Calculations on vapor-phase CH3CF=CH2 splitting into neutral CH3CCH2 and F fragments (parent molecule: 2-fluoropropene) with B2GP-PLYP-D3(BJ)//ωB97X-D3(BJ) (remark: not checked against measurements) yield a bond dissociation energy at 0 K of 5.26 eV.
With r2SCAN-D4//PBE0-D3(BJ), we obtain for the gas-phase reaction ZrCl3(NHiPr) → ZrCl3(NH2) + propene (remark: not checked against measurements) a ΔH‡_298K for a single step of 261.6 kJ/mol.
Calculations on Pt occupying the Al site at the (110) glide plane, sheared to the top of the [001] slip barrier, in RuAl (Pm-3m) with PBEsol on r2SCAN geometries (remark: not checked against measurements; the reference site may not be converged; the straight path's top, though a path that relaxes sideways is lower) yield an E_seg at the site nearest the fault plane, negative for binding of 0.677 eV and a segregation energy at the lowest-energy site near the fault (negative = bound) of -0.192 eV.
Calculations on the gas-phase dissociation GeMe3(dmae) → GeMe2(dmae) + CH3 (dmae: 2-dimethylaminoethoxo) with r2SCAN-D4//ωB97X-D3(BJ) (remark: not checked against measurements) yield a bond dissociation energy at 0 K of 3.00 eV.
With CCSD(T)//ωB97X-D3(BJ), we obtain for the gas-phase dissociative ionization e⁻ + NiO(OH) → NiO⁺ + OH + 2 e⁻ (remark: not checked against measurements) a thermochemical reaction threshold ΔE(0 K) of 12.49 eV.
Calculations on star-C4 adsorbed on Ru(0001) (star-C4: three bare carbon atoms around a fourth) with RPBE//rev-vdW-DF2 (remark: the same calculation in rev-vdW-DF2 missed its lab check) yield an E_form using CH4 gas and H2 gas as references of 7.36 eV.
Calculations on N at a vacancy trap on the Al sublattice of NiAl (Pm-3m) (N coordinated by 2 Ni and 3 Al, one Ni atom displaced from its own site onto the Al sublattice) with DFT (r2SCAN) yield a N Bader charge of -1.94 e and a V_Bader(N) of 12.3 Å^3.
Calculations on the reaction [C2H5O]* + Ru(tmm)(CO)3 → [C2H5O]Ru(tmm)(CO)2* + CO (Ru(tmm)(CO)3 = tricarbonyl(trimethylenemethane)ruthenium) at a full inhibitor layer of ethanol (bound by EtOH + OH* → C2H5O* + H2O; 4.1 per nm²), less one molecule per cell, on amorphous TiO2 with 4.1 OH per nm² (1.46 nm² cell) with HSE06-D3(BJ)//r2SCAN+rVV10 (remark: not checked against measurements; an unconfirmed saddle; one patch of a glass that a learned potential made) yield a ΔETS (vs. separated reactants) of 1.05 eV and an activation barrier relative to the adsorbed state of 1.80 eV.
With r2SCAN+rVV10, we obtain for P on Se's site in free-standing monolayer GeSe (puckered) (remark: not checked against measurements) a formation energy when neutral (from black P and solid Se) of 1.45 eV.
Calculations on a Zn atom (bonded to 4 O; 2.04 Å from the defect) at an O vacancy (charge +2; the missing O was bonded to 4 Zn; nearest metals Zn at 1.9 Å, Zn at 2.0 Å, Zn at 2.1 Å, Zn at 2.5 Å and Zn at 2.9 Å) in a-InZnO (In:Zn = 1:5) with DFT (r2SCAN) (remark: not checked against measurements; a learned potential made the glass; without the cell's charged background, about 0.2 eV higher per unit of positive charge; with the core hole its sign may differ) yield an initial-state Zn 1s core-level shift (CLS) from the mean Zn binding energy in the defect-free film of 0.84 eV and an initial-state zinc 1s core-electron binding energy minus that of the same atom without the defect of 0.52 eV.
With RPBE + transition-state theory with a kT/h prefactor, we obtain for near-interface trivalent silicon (two N back bonds, one O back bond), Si4O5N2 on Si(001) (4.1 Å into the amorphous Si4O5N2 from interface 1, total charge 0, reaction: Si-Cl + H2O → Si-OH + HCl) (remark: one path at one site in one model; an end point may not be fully relaxed; the path dips below its start; not checked against measurements) a log10 of the forward rate constant (s⁻¹) from the ZPE-corrected barrier at 125 °C of 2.9 and a log10 of the forward rate constant (s⁻¹) from the ZPE-corrected barrier at 400 °C of 7.2.
Calculations on the aqueous equilibrium [Co(H2O)6]²⁺ + CH2N5⁻ ⇌ [Co(CH2N5)(H2O)5]⁺ + H2O (ligand, in any protonation state: 5-aminotetrazolate) with r2SCAN-D4/SMD//B3LYP-D4 with 12 explicit outer waters (remark: the same calculation in ωB97M-V/SMD missed its lab check; the method's mean absolute error on like measurements is 1.9 log units) yield a decadic logarithm of the complexation constant at 25 °C of 6.2.